MoN (P63/mmc), Cr-for-Mo substitution (site 1 of 2), 1 out of 16 by DFT (PBE) (remark: doubtful) -> mean density of states in a window of roughly ±0.4 eV centred on E_F 0.464 states/eV per atom
Zr2Si (I4/mcm), Zn-for-Si substitution, 1 out of 8 by DFT (PBE) -> mean density of states in a window of roughly ±0.4 eV centred on E_F 0.664 states/eV per atom
HfTiMo2Si4 (Pm), neutral Hf on the Ti site, 32-site supercell by DFT (PBEsol) (remark: doubtful: the cells may differ in a second way, such as a distortion that only some of them made, so their differences needn't come from the stated change) -> mean density of states in a window of roughly ±0.4 eV centred on E_F 0.575 states/eV per atom
hexagonal close-packed Zn(10-10) surface, 6.9 Å slab by DFT (PBEsol) -> mean density of states in a window of roughly ±0.4 eV centred on E_F 0.290 states/eV per atom
LaYPt4Si4 (Cmmm), neutral Pt vacancy (site 1 of 2), 30-atom cell by DFT (PBEsol) -> mean density of states in a window of roughly ±0.4 eV centred on E_F 0.404 states/eV per atom
PtSe2, Bi-for-Pt substitution in a sheet, dopant: Bi, 8.33% by GFN1-xTB (tight binding) -> mean density of states in a window of roughly ±0.4 eV centred on E_F 0.177 states/eV per atom
211 MAX phase Nb2AlC by DFT (PBE) -> mean density of states in a window of roughly ±0.4 eV centred on E_F 0.352 states/eV per atom
In3NAs2 (P3m1), C-for-N substitution, 1 out of 4 by PBE+D3 -> mean density of states in a window of roughly ±0.4 eV centred on E_F 0.153 states/eV per atom
hcp Mg (P63/mmc), Ag substituting for Mg, 1 in 36 by DFT-LDA -> mean density of states in a window of roughly ±0.4 eV centred on E_F 0.386 states/eV per atom
CuNi3I8 (C2/m) by PBE+D3(BJ) -> mean density of states in a window of roughly ±0.4 eV centred on E_F 0.625 states/eV per atom, spin polarization around the Fermi energy 13.77 %, largest local magnetic moment (spin contribution) 1.133 μ_B
HfNi2Sb (P63/mmc) by DFT (PBEsol) -> mean density of states in a window of roughly ±0.4 eV centred on E_F 0.590 states/eV per atom
TaSiC2 (P3m1), Al-for-Si substitution (site 3 of 3), 1 out of 9 by DFT (PBEsol) -> mean density of states in a window of roughly ±0.4 eV centred on E_F 0.274 states/eV per atom